DFT results

MnCo2NiN in P4/mmm by r2SCAN -> manganese site moment 3.06 μ_B, cobalt site moment 1.58 μ_B, nickel site moment 0.84 μ_B, nitrogen site moment 0.06 μ_B
Ag3MnPd3O8 in C2/m, #12 by r2SCAN -> manganese site moment 2.53 μ_B